Computed values

According to LDA on r²SCAN+rVV10 geometries, a freestanding (110)-oriented monoclinic HfO<sub>2</sub> (P21/c) thin film with a thickness of 8 cation layers (each face with 1 O exchanged for NH per 38 Å²) (remark: not checked against measurements) has a surface energy γ (mean of both faces, relative to the crystal and free NH3 and H2O at 0 K) of 2.16 J/m², an energy above the monoclinic bulk (space group P21/c), with NH<sub>3</sub> and H<sub>2</sub>O referenced to the free molecules at 0 K of 637.7 meV per cation and a reaction energy ΔE per replacement of O with NH on the pristine film, consuming NH<sub>3</sub> and releasing H<sub>2</sub>O (negative if favourable) of 1.038 eV.
According to r²SCAN+rVV10, a freestanding ZrO<sub>2</sub> membrane with (100) faces and 2 cation layers, derived from the polar oIII polymorph (Pca2_1) (c-axis polarization, substitution of 2 F for one O on both sides of the slab (2 per side, cell area 26 Å²)) (remark: not checked against measurements) has a surface energy γ (mean of both faces, relative to the crystal and free HF and H2O at 0 K) of -1.11 J/m², an energy above the monoclinic bulk (space group P21/c), with HF and H<sub>2</sub>O referenced to the free molecules at 0 K of -859.1 meV per cation, a parent bulk phase energy with the monoclinic (P21/c) bulk set to zero of 34.8 meV per cation and an absolute vacuum-level difference between the two surfaces of 0.00 eV.
According to one-shot HSE06 on r²SCAN+rVV10 orbitals and geometries, a freestanding (-111)-oriented monoclinic Hf<sub>0.5</sub>Zr<sub>0.5</sub>O<sub>2</sub> (P21/c) thin film with a thickness of 5 cation layers (Hf planes alternating with Zr planes, NH<sub>3</sub> coverage: 3 per 44 Å² cell on each face) (remark: not checked against measurements) has a surface energy γ (mean of both faces, relative to the crystal and free NH3 at 0 K) of 0.29 J/m², an excess energy over the bulk monoclinic (P21/c) polymorph and free NH<sub>3</sub> molecules at 0 K of 78.6 meV per cation and an energy of adsorption on the initially bare film, per NH<sub>3</sub> (negative when energetically favoured) of -0.728 eV.